First-principles data

DFT-PBE gives a thin film exposing the (110) face of InPbTe2 (≈13-Å-thick layer, film plane {100} in the underlying cubic frame, outermost Pb exchanged for Sr) a work function of 3.96 eV. DFT-PBE gives Y2CaSe4 (Fd-3m) a volume of 31.0 Å³/atom.